DFT results

compound, symmetry, theory, calculated band gap with spin-orbit coupling [eV]
YSn2Bi, P4/mmm, r²SCAN+rVV10, 0.00